Relaxed structures from a DFT study of interstitial W in MgZn7Se8 (F-43m)

They can include metastable forms and reference structures, such as a clean host or a free molecule. Learned potentials proposed many of the starting structures, and made any amorphous part.

A periodic cell (Mg8Se64WZn56, charge +4, net moment 2 μB), relaxed in r2SCAN with forces of up to 0.12 eV/Å left:
129
Lattice="-11.4043 0 11.4043 0 11.4043 11.4043 -11.4043 11.4043 0" pbc="T T T"
Mg -5.704 5.696 0.009
Mg -11.407 11.395 0.023
Zn -2.863 0.057 2.829
Zn -5.71 2.874 2.846
Zn -0.061 2.856 2.828
Zn -8.532 5.698 2.843
Zn -2.882 5.703 2.845
Zn -11.35 8.544 2.831
Zn -5.706 8.526 2.841
Zn -8.55 11.346 2.831
Se -4.278 4.269 4.268
Se -7.134 7.126 4.268
Se -9.984 9.976 4.266
Se -12.831 12.824 4.264
Mg -5.712 0.038 5.697
Zn -2.86 2.85 5.682
Mg -11.36 5.686 5.699
Zn -5.708 5.699 5.67
Mg -0.047 5.703 5.693
Zn -8.556 8.545 5.683
Zn -2.86 8.544 5.691
Zn -14.233 8.575 5.718
Zn -11.409 11.403 5.688
Mg -5.695 11.351 5.697
Zn -8.58 14.229 5.718
Se -7.131 4.275 7.107
Se -4.285 7.12 7.105
Se -9.953 7.17 7.148
Se -7.18 9.944 7.146
Se -12.826 9.984 7.123
Se -9.99 12.82 7.12
Se -15.639 12.856 7.147
Se -12.864 15.63 7.145
Zn -5.699 2.856 8.485
Zn -8.552 5.707 8.489
Zn -2.862 5.692 8.482
Zn -5.714 8.545 8.485
Zn -11.406 8.554 8.54
Zn -14.257 11.407 8.542
Zn -8.559 11.401 8.538
Zn -11.413 14.251 8.54
Zn -14.254 5.69 8.608
Zn -17.119 8.555 8.609
Zn -0.015 8.564 8.56
Zn -2.839 11.39 8.563
Zn -5.696 14.246 8.607
Zn -8.561 17.112 8.609
Se -7.197 7.19 9.9
Se -9.963 9.957 9.923
Se -12.853 12.847 9.927
Se -15.618 15.611 9.898
Se -9.995 4.314 9.953
Se -12.83 7.135 9.969
Se -15.674 9.979 9.97
Se -4.325 9.982 9.955
Se -18.493 12.814 9.954
Se -7.143 12.822 9.969
Se -9.987 15.665 9.97
Se -12.825 18.483 9.955
Zn -8.824 2.581 11.098
Zn -2.584 8.82 11.093
Mg -5.704 5.699 11.167
Zn -8.58 8.578 11.349
Zn -11.464 5.694 11.398
Zn -14.269 8.543 11.398
Zn -17.116 11.348 11.4
Mg -11.408 11.4 11.397
Zn -5.703 11.457 11.398
Zn -14.235 14.231 11.353
Zn -2.85 14.247 11.396
Zn -8.55 14.262 11.4
Zn -11.354 17.107 11.4
Se -12.853 4.277 12.822
Se -10.024 7.171 12.782
Se -12.87 9.943 12.844
Se -18.533 9.956 12.821
Se -7.178 10.016 12.785
Se -15.641 12.786 12.787
Se -4.286 12.844 12.821
Se -9.951 12.861 12.843
Se -12.794 15.632 12.789
Se -9.964 18.523 12.821
Se -15.65 7.16 12.851
Se -21.341 12.869 12.886
Se -7.167 15.641 12.852
Se -18.53 15.679 12.905
Se -15.707 18.501 12.934
Se -12.882 21.329 12.889
Zn -8.844 5.716 14.242
Zn -5.722 8.836 14.247
Zn -17.098 13.966 14.248
Zn -11.473 8.554 14.257
Zn -14.26 11.341 14.259
Zn -8.559 11.466 14.256
Zn -11.347 14.253 14.257
W -17.135 17.092 14.33
Zn -13.972 17.09 14.252
Se -12.882 7.153 15.638
Se -15.654 9.921 15.636
Se -10.005 9.996 15.641
Se -12.816 12.807 15.642
Se -7.161 12.874 15.641
Se -9.93 15.645 15.638
Se -18.598 12.818 15.675
Se -21.388 15.611 15.668
Se -15.685 15.679 15.672
Se -18.541 18.536 15.683
Se -12.823 18.592 15.678
Se -15.617 21.383 15.672
Zn -11.412 11.403 17.116
Zn -8.553 14.255 17.098
Zn -8.878 8.87 17.415
Zn -13.949 13.94 17.41
Zn -17.111 17.108 17.414
Se -12.838 9.969 18.527
Se -9.981 12.827 18.528
Se -15.681 12.831 18.587
Se -18.571 15.638 18.575
Se -12.844 15.673 18.587
Se -21.379 18.529 18.587
Se -15.643 18.566 18.575
Se -18.538 21.369 18.588
Zn -8.573 11.412 19.964
Zn -11.402 14.235 19.964
Se -21.361 21.351 21.349
Se -12.858 12.847 21.354
Se -15.648 15.64 21.357
Se -18.569 18.561 21.359
Zn -19.965 19.958 22.799

A periodic cell (Mg8Se64WZn56, charge +4, net moment 2 μB), relaxed in r2SCAN:
129
Lattice="-11.4043 0 11.4043 0 11.4043 11.4043 -11.4043 11.4043 0" pbc="T T T"
Zn -2.726 2.837 2.837
Zn -8.629 5.785 2.949
Zn -11.382 8.521 2.864
Zn -14.125 11.172 2.978
Se -4.281 4.238 4.234
Se -9.942 9.97 4.249
Se -7.113 7.165 4.265
Se -12.764 12.822 4.283
Mg -11.409 5.704 5.71
Zn -14.23 8.519 5.717
Zn -8.559 8.572 5.726
Mg -17.074 11.362 5.742
Zn -8.631 2.946 5.79
Zn -5.902 5.942 5.939
Zn -11.198 11.231 5.875
Zn -14.129 14.13 5.93
Se -4.215 7.141 7.146
Se -12.825 9.967 7.137
Se -9.941 12.857 7.134
Se -7.11 4.264 7.166
Se -9.934 7.154 7.159
Se -7.141 9.938 7.166
Se -15.66 12.837 7.197
Se -12.823 15.67 7.183
Zn -11.384 2.863 8.522
Zn -14.234 5.718 8.516
Zn -8.559 11.381 8.533
Zn -8.556 5.724 8.573
Zn -17.089 8.55 8.559
Zn -5.692 8.547 8.556
Zn -11.377 8.55 8.554
Zn -19.923 11.401 8.572
Zn -14.231 11.391 8.589
Zn -11.382 14.243 8.585
Zn -17.075 14.269 8.62
Zn -14.232 17.104 8.606
Se -7.138 7.155 9.949
Se -9.933 9.943 9.948
Se -7.114 12.838 9.94
Se -12.848 12.864 9.947
Se -9.942 4.245 9.973
Se -12.83 7.134 9.97
Se -15.669 9.976 9.976
Se -4.215 9.955 9.96
Se -18.501 12.825 9.986
Se -15.612 15.646 9.967
Se -9.946 15.691 9.98
Se -12.786 18.527 9.983
Zn -14.121 2.98 11.164
Zn -11.193 5.88 11.226
Zn -5.898 11.165 11.162
Zn -8.628 14.16 11.321
Mg -17.077 5.727 11.377
Zn -8.555 8.532 11.382
Zn -19.922 8.568 11.402
Zn -14.234 8.592 11.39
Mg -22.759 11.387 11.398
Zn -17.067 11.416 11.414
Mg -11.409 11.392 11.397
Zn -14.234 14.242 11.423
Zn -19.887 14.263 11.414
Mg -17.087 17.097 11.409
Zn -11.394 17.087 11.424
Zn -14.235 19.905 11.408
Se -12.766 4.279 12.825
Se -15.664 7.197 12.838
Se -7.111 9.938 12.838
Se -18.503 9.985 12.827
Se -21.285 12.833 12.837
Se -15.652 12.829 12.835
Se -4.276 12.845 12.845
Se -12.815 15.676 12.833
Se -9.947 18.528 12.819
Se -12.821 21.324 12.839
Se -9.942 7.131 12.861
Se -12.852 9.942 12.87
Se -9.951 12.864 12.866
Se -18.527 15.639 12.873
Se -7.166 15.615 12.896
Se -15.616 18.541 12.862
Zn -14.124 5.938 14.126
Zn -11.384 8.584 14.246
Zn -8.63 11.316 14.161
Zn -14.235 11.42 14.247
Zn -17.076 19.89 14.241
Zn -17.076 8.623 14.266
Zn -19.884 11.417 14.265
W -5.735 14.226 14.258
Zn -22.547 14.262 14.254
Zn -17.061 14.254 14.258
Zn -11.434 14.253 14.251
Zn -19.884 17.101 14.251
Zn -14.235 17.089 14.268
Se -18.52 12.863 15.649
Se -7.18 12.873 15.636
Se -9.952 15.637 15.641
Se -12.849 18.563 15.645
Se -12.816 7.176 15.678
Se -15.613 9.961 15.651
Se -9.948 9.974 15.695
Se -12.813 12.831 15.678
Se -21.28 15.675 15.68
Se -15.653 15.676 15.681
Se -18.501 18.527 15.687
Se -15.66 21.31 15.67
Zn -14.231 8.603 17.104
Mg -17.087 11.395 17.111
Zn -11.396 11.423 17.088
Zn -19.882 14.248 17.098
Zn -14.236 14.264 17.091
Mg -22.76 17.111 17.123
Zn -17.068 17.099 17.097
Zn -19.925 19.942 17.114
Se -12.786 9.979 18.531
Se -9.949 12.815 18.535
Se -15.616 12.858 18.546
Se -18.503 15.685 18.527
Se -15.669 18.534 18.534
Se -12.853 15.64 18.568
Se -21.32 18.568 18.571
Se -18.557 21.345 18.571
Zn -14.234 11.407 19.907
Zn -17.077 14.243 19.887
Zn -19.924 17.113 19.945
Zn -22.771 19.959 19.959
Se -12.816 12.831 21.33
Se -15.664 15.669 21.311
Se -21.317 21.343 21.347
Se -18.556 18.56 21.356

A periodic cell (Mg4Se32WZn28, charge +3, net moment 3 μB), relaxed in r2SCAN with forces of up to 0.14 eV/Å left:
65
Lattice="0 11.4043 0 -11.4043 0 0 0 0 11.4043" pbc="T T T"
Mg -5.683 5.7 0.038
Se -4.268 1.423 1.414
Se -7.199 4.238 1.449
Se -1.412 4.278 1.421
Se -9.969 7.225 1.428
W -9.966 9.975 1.446
Se -7.209 9.977 1.437
Se -1.307 9.982 1.437
Se -9.959 1.329 1.457
Se -4.22 7.213 1.456
Zn -5.667 2.898 2.817
Zn -2.89 5.673 2.824
Zn -2.841 0.062 2.882
Zn -0.057 2.857 2.898
Zn -8.507 5.689 2.9
Zn -5.676 8.509 2.913
Zn -8.37 0.17 3.04
Zn -0.179 8.383 3.029
Se -9.948 4.237 4.212
Se -9.97 9.987 4.196
Se -4.22 9.963 4.208
Se -1.439 1.446 4.3
Se -7.07 1.572 4.329
Se -4.289 4.298 4.266
Se -7.116 7.123 4.291
Se -1.562 7.084 4.335
Zn -0.05 0.059 5.733
Zn -8.587 2.89 5.746
Zn -2.885 2.889 5.712
Mg -11.363 5.701 5.721
Zn -5.689 5.694 5.73
Zn -8.501 8.508 5.731
Zn -2.888 8.596 5.747
Mg -5.681 11.382 5.72
Se -9.994 1.431 7.145
Se -4.273 1.488 7.134
Se -7.146 4.296 7.122
Se -1.479 4.294 7.123
Se -4.288 7.157 7.122
Se -1.415 10.001 7.145
Se -9.951 7.211 7.187
Se -7.199 9.967 7.177
Zn -2.911 0.027 8.506
Zn -5.702 2.887 8.527
Zn -0.013 2.942 8.496
Zn -8.587 5.673 8.527
Zn -2.887 5.704 8.524
Zn -5.668 8.604 8.52
Zn -8.529 0.058 8.568
Zn -0.056 8.532 8.57
Se -1.593 1.621 9.804
Se -7.069 7.089 9.844
Se -4.276 4.284 9.93
Se -7.11 1.446 9.968
Se -9.987 4.282 9.998
Se -1.44 7.118 9.968
Se -4.264 10.001 9.993
Se -9.959 9.969 10.091
Mg -0.198 0.243 11.186
Zn -8.378 8.378 11.235
Zn -5.691 0.048 11.363
Zn -8.527 2.842 11.358
Zn -2.912 2.919 11.399
Zn -0.051 5.69 11.362
Zn -2.839 8.535 11.354

A periodic cell (Mg4Se32WZn28, charge +2, net moment 2 μB), relaxed in r2SCAN with forces of up to 0.16 eV/Å left:
65
Lattice="0 11.4043 0 -11.4043 0 0 0 0 11.4043" pbc="T T T"
Zn -0.014 5.705 0.004
Zn -2.834 8.499 0.002
Zn -8.591 8.585 -0.001
Mg -11.378 11.38 0.036
Se -4.209 1.423 1.398
Se -7.117 4.315 1.382
Se -9.967 7.11 1.421
Se -7.104 9.944 1.435
Se -9.928 1.475 1.471
W -4.301 4.196 1.504
Se -1.509 4.241 1.461
Se -4.254 6.993 1.48
Se -1.471 9.914 1.458
Zn -11.339 8.59 2.824
Zn -8.555 11.371 2.83
Zn -11.399 2.805 2.901
Zn -8.545 5.736 2.883
Zn -5.741 8.499 2.893
Zn -2.79 11.363 2.906
Zn -5.867 2.773 2.956
Zn -2.677 5.834 3.068
Se -9.925 4.235 4.228
Se -4.24 9.908 4.22
Se -7.198 1.419 4.286
Se -1.403 1.395 4.311
Se -4.204 4.309 4.284
Se -7.14 7.117 4.318
Se -1.344 7.263 4.321
Se -9.955 9.99 4.276
Mg -5.639 0.01 5.702
Zn -2.788 2.803 5.748
Zn -8.554 2.874 5.736
Mg -11.379 5.668 5.729
Zn -5.729 5.727 5.745
Zn -8.558 8.576 5.73
Zn -2.867 8.565 5.745
Zn -11.377 11.376 5.734
Se -9.953 1.429 7.119
Se -9.955 7.171 7.147
Se -7.136 9.983 7.122
Se -1.425 9.971 7.138
Se -4.239 1.492 7.207
Se -7.102 4.27 7.163
Se -1.472 4.252 7.203
Se -4.26 7.104 7.159
Zn -11.339 2.879 8.519
Zn -8.591 5.705 8.521
Zn -5.674 8.617 8.5
Zn -8.555 11.376 8.529
Zn -2.867 11.365 8.544
Zn -5.742 2.819 8.622
Zn -2.828 5.716 8.624
Zn -11.382 8.563 8.553
Se -1.345 1.383 9.848
Se -7.256 7.3 9.808
Se -9.951 9.964 9.94
Se -7.145 1.386 9.992
Se -9.97 4.286 9.998
Se -1.399 7.131 9.993
Se -4.26 9.957 10.01
Se -4.249 4.227 10.118
Mg -5.897 5.884 11.222
Zn -2.678 2.628 11.28
Zn -8.556 2.816 11.369
Zn -5.736 11.367 11.385

A periodic cell (Mg4Se32WZn28, charge +1, net moment 1 μB), relaxed in r2SCAN with forces of up to 0.14 eV/Å left:
65
Lattice="0 11.4043 0 -11.4043 0 0 0 0 11.4043" pbc="T T T"
Mg -0.035 0.018 0.033
Zn -0.058 5.68 0.012
Zn -8.65 8.596 0.003
W -4.261 4.202 1.444
Se -7.131 4.314 1.386
Se -10.008 7.11 1.414
Se -7.146 9.94 1.426
Se -1.489 9.896 1.435
Se -4.283 1.316 1.458
Se -9.949 1.492 1.453
Se -1.496 4.295 1.516
Se -4.255 6.989 1.468
Zn -8.557 5.727 2.845
Zn -11.363 8.592 2.819
Zn -8.573 11.399 2.823
Zn -5.822 2.736 2.882
Zn -0.028 2.82 2.892
Zn -5.745 8.473 2.855
Zn -2.815 11.328 2.894
Zn -2.661 5.822 3.076
Se -9.952 4.252 4.22
Se -4.219 4.299 4.246
Se -4.272 9.893 4.225
Se -1.424 1.378 4.293
Se -7.216 1.455 4.266
Se -7.164 7.116 4.298
Se -1.371 7.293 4.337
Se -9.977 10.006 4.265
Mg -5.682 0.014 5.678
Zn -2.829 2.814 5.696
Zn -8.591 2.883 5.72
Mg -11.399 5.686 5.718
Zn -5.725 5.696 5.685
Zn -8.587 8.575 5.708
Zn -11.402 11.383 5.732
Zn -2.889 8.585 5.757
Se -9.996 1.445 7.124
Se -7.143 4.284 7.131
Se -4.3 7.115 7.123
Se -7.184 9.995 7.115
Se -1.45 9.994 7.147
Se -4.256 1.479 7.176
Se -1.495 4.251 7.163
Se -9.984 7.191 7.153
Zn -8.588 0 8.537
Zn 0 2.884 8.527
Zn -8.607 5.716 8.52
Zn -5.729 8.596 8.481
Zn -5.757 2.838 8.568
Zn -2.869 5.716 8.566
Zn -0.028 8.57 8.564
Zn -2.886 11.384 8.557
Se -7.296 7.307 9.833
Se -1.449 1.453 9.903
Se -10.004 9.994 9.941
Se -7.148 1.401 9.976
Se -9.997 4.288 9.979
Se -4.35 4.316 9.988
Se -1.431 7.108 9.969
Se -4.297 9.942 9.977
Mg -5.906 5.871 11.228
Zn -2.881 2.695 11.274
Zn -8.551 2.851 11.365
Zn -2.874 8.475 11.386
Zn -5.748 11.357 11.381

A periodic cell (Mg4Se32WZn28), relaxed in r2SCAN with forces of up to 0.23 eV/Å left:
65
Lattice="0 11.4043 0 -11.4043 0 0 0 0 11.4043" pbc="T T T"
Zn -5.741 0.024 0.012
Zn -8.567 2.861 0.023
Zn -8.649 8.567 0.022
Mg -0.027 11.362 0.016
Se -1.481 4.205 1.345
Se -4.278 1.405 1.423
Se -9.963 1.458 1.446
Se -4.34 7.124 1.404
W -1.487 7.105 1.357
Se -7.161 9.994 1.41
Se -7.206 4.282 1.463
Se -10.11 7.313 1.592
Se -1.312 9.842 1.593
Zn -8.47 0.112 2.83
Zn -5.676 2.907 2.812
Zn -0.03 2.862 2.815
Zn -5.732 8.557 2.817
Zn -2.837 11.328 2.835
Zn -2.926 5.605 2.858
Zn -8.647 5.746 2.851
Zn -11.092 8.916 3.178
Se -1.325 7.324 4.109
Se -1.434 1.41 4.244
Se -7.106 1.558 4.242
Se -9.985 4.235 4.221
Se -4.29 9.944 4.213
Se -4.276 4.295 4.302
Se -7.169 7.157 4.259
Se -9.729 10.256 4.522
Mg -0.025 5.753 5.622
Zn -2.837 8.571 5.61
Mg -5.712 0.02 5.687
Zn -2.833 2.827 5.68
Zn -8.573 2.884 5.693
Zn -5.739 5.751 5.676
Zn -0.02 0.106 5.782
Zn -8.464 8.574 5.799
Se -4.242 1.47 7.14
Se -7.137 4.31 7.104
Se -1.456 4.257 7.104
Se -9.959 7.175 7.123
Se -4.289 7.164 7.066
Se -1.43 9.981 7.091
Se -9.975 1.506 7.182
Se -7.104 9.988 7.237
Zn -2.832 0.012 8.509
Zn -5.741 2.839 8.517
Zn -8.558 5.74 8.518
Zn -2.929 5.656 8.461
Zn -0.033 8.532 8.535
Zn -8.584 0.011 8.576
Zn -0.03 2.901 8.572
Zn -5.679 8.546 8.585
Se -1.456 1.442 9.927
Se -4.286 4.222 9.894
Se -1.518 7.075 9.857
Se -7.212 7.195 9.945
Se -9.995 9.937 9.915
Se -7.152 1.446 9.981
Se -9.949 4.302 9.965
Se -4.282 10.043 9.967
Zn -2.909 2.811 11.337
Zn -11.387 5.66 11.279
Mg -5.757 5.676 11.339
Zn -2.956 8.585 11.283

A periodic cell (Mg4Se32WZn28), relaxed in r2SCAN with forces of up to 0.12 eV/Å left:
65
Lattice="0 11.4043 0 -11.4043 0 0 0 0 11.4043" pbc="T T T"
Zn -8.554 2.813 0.011
Zn -2.872 2.806 0.013
Zn -11.382 5.655 0.006
Mg -0.017 11.341 0.01
Se -9.946 1.412 1.449
Se -4.332 1.427 1.446
Se -7.159 4.217 1.449
Se -1.419 4.239 1.413
Se -9.977 7.097 1.421
Se -4.192 7.109 1.426
Se -7.161 9.958 1.408
W -4.3 9.915 1.463
Se -1.456 9.853 1.459
Zn -11.383 2.83 2.824
Zn -8.568 5.657 2.823
Zn -2.788 0.085 2.895
Zn -5.746 2.826 2.888
Zn -2.817 5.678 2.857
Zn -5.797 8.446 2.933
Zn -0.016 8.478 2.88
Zn -8.549 11.374 2.855
Se -9.937 4.205 4.233
Se -7.185 1.427 4.263
Se -1.387 1.426 4.287
Se -4.275 4.249 4.269
Se -7.148 7.056 4.294
Se -1.443 7.095 4.277
Se -9.984 9.938 4.271
Se -4.225 9.93 4.272
Zn -8.572 2.816 5.717
Zn -2.872 2.815 5.7
Mg -11.389 5.634 5.719
Zn -5.682 5.651 5.717
Zn -8.566 8.523 5.698
Zn -2.835 8.513 5.688
Zn -11.396 11.359 5.708
Mg -5.707 11.374 5.694
Se -9.994 1.395 7.134
Se -7.129 4.239 7.126
Se -9.937 7.12 7.149
Se -4.273 7.089 7.119
Se -1.422 9.945 7.125
Se -4.237 1.412 7.161
Se -1.46 4.178 7.161
Se -7.163 9.899 7.151
Zn -5.686 2.821 8.534
Zn -8.577 5.647 8.547
Zn -2.864 5.643 8.527
Zn -11.381 8.527 8.524
Zn -5.737 8.469 8.548
Zn -8.57 11.354 8.528
Zn -0.027 2.79 8.579
Zn -2.85 11.361 8.571
Se -7.15 1.412 9.933
Se -4.243 4.205 9.939
Se -1.372 7.045 9.913
Se -7.184 7.097 9.937
Se -9.944 9.909 9.936
Se -4.287 9.894 9.946
Se -1.48 1.408 9.974
Se -9.981 4.218 9.975
Zn -5.765 0.031 11.313
Zn -2.758 8.44 11.272
Mg -5.691 5.682 11.396
Zn -8.544 8.513 11.383

A periodic cell (Mg4Se32WZn28, charge -1, net moment 1 μB), relaxed in r2SCAN with forces of up to 0.26 eV/Å left:
65
Lattice="0 11.4043 0 -11.4043 0 0 0 0 11.4043" pbc="T T T"
Zn -8.519 2.849 0.033
Zn -11.372 5.717 0.025
Mg -5.693 5.678 0.037
Zn -8.534 8.55 0.015
Zn -2.837 8.577 0.036
Mg -0.021 11.401 0.04
Se -4.306 1.435 0.845
Se -9.948 7.139 1.449
Se -7.083 10.015 1.441
Se -9.933 1.459 1.456
Se -7.16 4.25 1.518
Se -1.383 4.309 1.475
Se -4.228 7.163 1.459
Se -1.441 9.933 1.524
W -5.089 0.616 2.944
Zn -11.347 2.853 2.887
Zn -8.573 5.688 2.881
Zn -2.822 5.76 2.892
Zn -5.743 8.441 2.868
Zn -11.39 8.525 2.877
Zn -8.659 11.353 2.873
Zn -2.613 0.11 3.004
Zn -5.568 3.091 2.987
Se -7.295 1.27 4.348
Se -9.922 4.259 4.289
Se -7.175 7.098 4.311
Se -1.419 7.186 4.292
Se -9.987 9.915 4.318
Se -1.217 1.498 4.413
Se -4.186 4.478 4.407
Se -4.433 9.809 4.355
Zn -3.768 1.932 4.687
Zn -8.558 8.524 5.742
Zn -11.297 0.019 5.761
Zn -8.506 2.901 5.755
Mg -0.048 5.642 5.794
Zn -5.669 5.798 5.761
Zn -2.789 8.598 5.752
Mg -5.714 11.395 5.883
Se -9.927 1.474 7.165
Se -4.196 1.503 7.197
Se -1.509 4.182 7.151
Se -7.081 4.325 7.152
Se -9.949 7.14 7.197
Se -4.215 7.174 7.161
Se -7.207 9.889 7.247
Se -1.359 10.01 7.159
Zn -11.403 2.956 8.516
Zn -2.733 5.7 8.512
Zn -8.593 0.003 8.558
Zn -2.819 0.043 8.552
Zn -5.651 2.877 8.562
Zn -8.542 5.708 8.589
Zn -11.381 8.542 8.594
Zn -5.677 8.511 8.555
Se -7.181 1.46 9.908
Se -1.375 1.475 9.928
Se -4.213 4.33 9.923
Se -4.223 9.921 9.912
Se -9.944 4.291 10.021
Se -1.4 7.147 10.026
Se -7.136 7.156 9.983
Se -9.942 9.952 9.994
Zn -5.789 11.301 11.147
Zn -2.685 3.011 11.27

A periodic cell (Mg4Se32WZn28, charge -1, net moment 3 μB), relaxed in r2SCAN with forces of up to 0.23 eV/Å left:
65
Lattice="0 11.4043 0 -11.4043 0 0 0 0 11.4043" pbc="T T T"
Mg -11.356 0.017 0.002
Zn -11.371 5.732 0.006
Zn -8.521 8.545 0.008
Zn -2.815 8.559 0.019
Mg -5.662 5.674 0.051
Se -4.567 1.818 1.022
Se -9.911 1.491 1.444
Se -9.936 7.142 1.434
Se -1.307 9.86 1.421
Se -7.223 4.301 1.488
Se -1.371 4.322 1.461
Se -4.221 7.19 1.477
Se -7.084 10.034 1.472
Zn -2.559 11.382 2.815
Zn -8.642 0 2.888
Zn -11.335 2.885 2.881
Zn -5.761 2.981 2.945
Zn -8.59 5.712 2.888
Zn -2.854 5.718 2.888
Zn -11.338 8.514 2.89
Zn -5.743 8.465 2.889
W -4.991 0.288 3.001
Se -7.275 1.441 4.301
Se -1.222 1.433 4.299
Se -9.939 4.289 4.298
Se -4.267 4.346 4.304
Se -7.169 7.084 4.315
Se -1.408 7.155 4.268
Se -9.953 9.937 4.329
Zn -3.71 1.829 4.643
Se -4.506 9.69 4.554
Zn -11.322 0.026 5.744
Zn -5.653 5.745 5.738
Zn -8.524 8.531 5.749
Zn -8.582 2.936 5.803
Mg -0.046 5.654 5.815
Zn -2.735 8.525 5.772
Mg -5.758 0.064 5.891
Se -1.524 4.16 7.105
Se -9.97 1.471 7.184
Se -4.177 1.518 7.183
Se -7.084 4.324 7.167
Se -4.226 7.148 7.173
Se -9.931 7.155 7.196
Se -1.356 10.003 7.157
Se -7.199 9.922 7.251
Zn -2.83 0.038 8.541
Zn -0.04 2.968 8.525
Zn -2.731 5.67 8.488
Zn -8.584 0.024 8.562
Zn -5.629 2.886 8.573
Zn -8.526 5.726 8.596
Zn -11.37 8.551 8.593
Zn -5.66 8.556 8.581
Se -7.161 1.463 9.906
Se -4.188 4.333 9.924
Se -1.401 1.468 9.95
Se -9.957 4.302 9.995
Se -1.4 7.136 9.989
Se -7.107 7.165 9.99
Se -9.905 9.946 9.975
Se -4.228 9.994 9.989
Zn -5.73 0.016 11.288
Zn -2.713 2.967 11.325
Zn -8.518 2.875 11.393

A periodic cell (Mg4Se32WZn28, charge +6), relaxed in r2SCAN with forces of up to 0.22 eV/Å left:
65
Lattice="0 11.4043 0 -11.4043 0 0 0 0 11.4043" pbc="T T T"
Se -9.988 1.449 1.444
Se -1.448 4.267 1.442
Se -10.015 7.147 1.428
Se -4.329 7.202 1.424
Se -7.174 9.93 1.432
Se -1.476 9.918 1.421
Se -4.498 1.485 1.51
Se -7.256 4.193 1.525
Zn -2.659 6.07 2.605
Zn -8.744 11.225 2.687
W -5.833 2.877 2.842
Zn -11.278 2.851 2.869
Zn -2.872 2.87 2.855
Zn -5.734 8.552 2.858
Zn -0.039 8.554 2.85
Zn -8.734 5.878 3.01
Zn -2.663 11.038 3.101
Se -7.234 1.545 4.164
Se -4.5 4.207 4.234
Se -1.465 1.45 4.259
Se -9.988 4.273 4.269
Se -7.18 7.19 4.279
Se -1.489 7.209 4.285
Se -4.344 9.925 4.282
Se -10.022 9.977 4.28
Mg -0.045 5.744 5.732
Zn -8.628 8.574 5.75
Zn -2.92 8.569 5.736
Mg -5.74 11.355 5.767
Zn -8.742 3.02 5.886
Zn -11.306 11.227 5.892
Zn -6.043 6.019 6.019
Zn -2.66 2.602 6.079
Se -10.019 1.432 7.142
Se -1.498 9.969 7.148
Se -4.343 1.431 7.201
Se -7.178 4.279 7.187
Se -1.48 4.289 7.198
Se -9.995 7.175 7.171
Se -4.303 7.159 7.156
Se -7.225 9.95 7.171
Zn -5.734 2.861 8.57
Zn -0.04 2.864 8.563
Zn -8.627 5.749 8.574
Zn -2.907 5.733 8.565
Zn -5.754 8.565 8.568
Zn -0.032 8.56 8.56
Zn -8.626 11.366 8.553
Zn -2.922 11.375 8.556
Se -7.181 1.44 9.932
Se -1.487 1.425 9.906
Se -4.332 4.289 9.923
Se -7.223 7.175 9.942
Se -9.997 9.947 9.945
Se -10.019 4.284 9.973
Se -1.487 7.148 9.963
Se -4.302 9.966 9.97
Zn -2.659 3.102 11.045
Zn -6.036 11.113 11.108
Zn -8.732 2.713 11.248
Zn -11.305 5.885 11.234
Mg -5.736 5.771 11.352
Zn -8.624 8.548 11.364
Zn -2.897 8.551 11.377
Mg -0.043 11.389 11.377

A periodic cell (Mg4Se32WZn28, charge +5, net moment 1 μB), relaxed in r2SCAN with forces of up to 0.38 eV/Å left:
65
Lattice="0 11.4043 0 -11.4043 0 0 0 0 11.4043" pbc="T T T"
Se -9.986 1.451 1.445
Se -1.453 4.271 1.435
Se -10.01 7.141 1.43
Se -4.32 7.206 1.435
Se -7.188 9.949 1.44
Se -1.485 9.928 1.432
Se -4.458 1.462 1.465
Se -7.191 4.235 1.471
Zn -2.747 5.979 2.691
Zn -8.709 11.286 2.738
W -5.834 2.876 2.837
Zn -11.284 2.858 2.863
Zn -2.874 2.86 2.855
Zn -5.749 8.554 2.86
Zn -0.04 8.555 2.85
Zn -8.691 5.822 2.962
Zn -2.742 11.118 3.031
Se -7.174 1.511 4.203
Se -1.458 1.444 4.262
Se -4.458 4.237 4.272
Se -9.983 4.275 4.266
Se -7.187 7.168 4.276
Se -1.497 7.201 4.276
Se -4.331 9.916 4.279
Se -10.024 9.987 4.28
Mg -0.044 5.736 5.726
Zn -8.628 8.566 5.739
Zn -2.917 8.555 5.741
Zn -8.704 2.965 5.822
Mg -5.735 11.362 5.76
Zn -5.962 5.92 5.925
Zn -11.319 11.236 5.886
Zn -2.748 2.688 5.984
Se -10.022 1.434 7.137
Se -4.327 1.437 7.206
Se -7.19 4.272 7.165
Se -1.491 4.282 7.19
Se -9.999 7.175 7.172
Se -4.323 7.152 7.156
Se -7.239 9.957 7.16
Se -1.502 9.969 7.154
Zn -5.751 2.857 8.567
Zn -0.042 2.869 8.565
Zn -8.626 5.74 8.566
Zn -2.902 5.735 8.562
Zn -5.778 8.58 8.553
Zn -0.039 8.558 8.565
Zn -8.628 11.371 8.557
Zn -2.915 11.379 8.573
Se -1.493 1.439 9.918
Se -4.325 4.281 9.915
Se -7.232 7.183 9.933
Se -10.003 9.948 9.946
Se -7.186 1.435 9.95
Se -10.016 4.283 9.987
Se -1.486 7.147 9.972
Se -4.321 9.97 9.977
Zn -2.76 3.012 11.135
Zn -5.96 11.201 11.209
Zn -8.69 2.746 11.296
Mg -5.728 5.784 11.338
Zn -11.322 5.865 11.262
Zn -8.622 8.558 11.369
Zn -2.898 8.561 11.383
Mg -0.042 11.397 11.383
